First-principles data

Task: estimate the ωB97X-D3(BJ) result for the TS of the silylation ZrCl<sub>4</sub>(g) + Si<sub>2</sub>Cl<sub>6</sub>(g) → Zr(SiCl<sub>3</sub>)Cl<sub>3</sub>(g) + SiCl<sub>4</sub>(g) (S = 0 pathway).
Answer: order of the additional zirconium-silicon bond between the two reacting species from Mayer analysis 0.14 and sum of Hirshfeld atomic charges Σq over the fragment from reactant 1 -0.10 e